| formula | symmetry | case | theory | cell length a [Å] | cell parameter along the b axis [Å] | c-axis lattice parameter [Å] | average nearest-neighbor distance at the 4-coordinate dopant site [Å] |
|---|---|---|---|---|---|---|---|
| Au1 La1 O1 S1 | P2₁ | substitutional N impurity at the O site (site 2 of 2), 1 in every 8 substituted | r2SCAN | 5.937 | 5.935 | 11.24 | 2.359 |